Simulation summary

Q: What does DFT-r2SCAN give for ZrMn3SnB (P6/mmm)?
A: The D_calc is 7.29 g cm⁻³, the decomposition energy (negative if stable) is 215 meV per atom, the cohesive energy is 4.30 eV per atom and the electronic DOS g(EF) is 0.49 per eV per atom.

Q: What does DFT-r2SCAN give for LuPaO4 (Pmmn)?
A: The D_calc is 10.31 g cm⁻³, the decomposition energy (negative if stable) is 19 meV per atom and the cohesive energy is 7.64 eV per atom.

Q: What does r2SCAN+rVV10 give for Y6Al2N (Fm-3m)?
A: The D_calc is 4.56 g cm⁻³, the decomposition energy (negative if stable) is 75 meV per atom, the cohesive energy is 4.91 eV per atom and the electronic DOS g(EF) is 0.82 per eV per atom.

Task: estimate the DFT-r2SCAN result for ScCo7Ga16 (P1).
Answer: D_calc 7.24 g cm⁻³, decomposition energy (negative if stable) 97 meV per atom, cohesive energy 3.61 eV per atom and electronic DOS g(EF) 0.40 per eV per atom

Task: estimate the DFT-r2SCAN result for NaFe4As2 (P4_2/mnm).
Answer: D_calc 6.09 g cm⁻³, decomposition energy (negative if stable) 101 meV per atom, cohesive energy 3.76 eV per atom and electronic DOS g(EF) 0.10 per eV per atom

Q: What does r2SCAN+rVV10 give for Na3As (Fm-3m)?
A: The D_calc is 2.73 g cm⁻³, the decomposition energy (negative if stable) is 36 meV per atom and the cohesive energy is 2.12 eV per atom.
Experimentally, Na3As (Na3As type, P63/mmc) has a density of 2.37 g/cm³ (X-ray density).

Q: What does DFT-r2SCAN give for Co8ZnAl7 (Pm-3m)?
A: The D_calc is 6.61 g cm⁻³, the decomposition energy (negative if stable) is 18 meV per atom, the cohesive energy is 4.49 eV per atom and the electronic DOS g(EF) is 0.21 per eV per atom.

Task: estimate the DFT-r2SCAN result for SrSc4Ru3Sb (P4/nmm).
Answer: D_calc 6.07 g cm⁻³, decomposition energy (negative if stable) -39 meV per atom, cohesive energy 5.15 eV per atom and electronic DOS g(EF) 0.41 per eV per atom